Computed values

- Ag5Al6 [C2/m, monoclinic]: HSE06 hybrid DFT calculated band gap Eg 0.00 eV
- LaCuGa3 [I4mm], (100) surface, 6.4 Å film: DFT (PBEsol) (remark: doubtful) near-Fermi-level density of states (DOS, window half-width ≈ 0.2 eV) 0.524 states/eV per atom